* Hf4C2SbAs (space group P-6m2), (11-20) surface, 6.7 Å film: r²SCAN surface energy σ 2.00 J/m^2
* trigonal S10 Sn4 Ti1 (space group P-3m1, No. 164), Sn-site Al (site 2 of 2), sublattice concentration 1/16: r²SCAN+D3(BJ) unit-cell parameter a 3.604 Å, c 29.39 Å, average distance from the impurity site to the 6 nearest atoms 2.451 Å, atomic volume change ΔΩ/Ω0 -1.100 %
* trigonal O6 S2 Sm6 Te1 (space group P-31m, No. 162): SevenNet-0 (machine-learned potential) bulk modulus B0 97 GPa
* In2Al2N3P (space group P3m1), (11-20) surface, 8.5 Å film: r²SCAN surface energy σ 0.38 J/m^2
* monoclinic Hf2 S1 Se3 (space group P2/m, No. 10), S-site As, sublattice concentration 1/4: r²SCAN+D3(BJ)-ATM ΔE_sub 2.84 eV
* BaMn2Sn2 (space group I4/mmm), neutral Ba vacancy, 25-atom cell: PBEsol+DMFT largest screened d-shell local moment in the paramagnetic phase 3.611 μ_B, largest instantaneous d-shell magnetic moment 3.732 μ_B
* SrMgZnF6 (space group P312): BEEF-vdW θD^el 379.7 K
* tetragonal Cu4 Nb4 Si4 Ta1 (space group I4/m, No. 87): r²SCAN electronic density of states near the Fermi level (within about 0.4 eV) 0.303 states/eV per atom
* tetragonal Rh1 Ta2 V1 (space group P4_2/mmc, No. 131): r²SCAN electronic density of states near the Fermi level (within about 0.4 eV) 0.807 states/eV per atom
* (0001) rhombohedral Al4 Ni1 Rh2 surface (space group R-3m, No. 166), slab thickness = 13.3 Å: SevenNet-l3i5 (machine-learned potential) surface energy σ 1.24 J/m^2
* rhombohedral Ag1 Al1 Cu5 Pt1 (space group R3m, No. 160): HSE06 electronic density of states near the Fermi level (within about 0.2 eV) 0.272 states/eV per atom
* monoclinic C2 Ge2 Si3 Sn1 (space group C2, No. 5): TPSSh calculated maximum bandgap in the neighbourhood of the Fermi energy 0.756 eV, calculated HOMO-LUMO gap 0.756 eV